{"compound": "Bi2WO4(TeO3)2", "space_group": "C2/c, No. 15", "method": "DD-r²SCANH with spin-orbit coupling", "calculated energy gap [eV]": 4.08}
{"compound": "AlGeSe", "space_group": "R-3m, No. 166", "method": "DD-r²SCANH with spin-orbit coupling", "calculated energy gap [eV]": 1.56}